Simulation summary

[r2SCAN+rVV10] single iridium adatom on a bare GaN(10-10) surface, no reaction with the surface (remark: this method missed its lab check): single-atom adsorption strength relative to the gas-phase atom (higher = more strongly bound) = 3.78 eV
[DFT-PBEsol] single aluminum adatom on a bare InP(110) surface, no reaction with the surface (remark: the same calculation in r2SCAN+rVV10 missed its lab check; may include a change of the surface itself): single-atom adsorption strength relative to the gas-phase atom (higher = more strongly bound) = 2.69 eV